rVV10 gives Lu2 O2 S1 [Ima2] (remark: doubtful: it includes the strain energy of another functional's geometry) an energy of mixing ΔE<sub>mix</sub> (reference states: Lu<sub>2</sub>S<sub>3</sub> and Lu<sub>2</sub>O<sub>3</sub>, both in space group R-3c) of 46.92 meV/atom.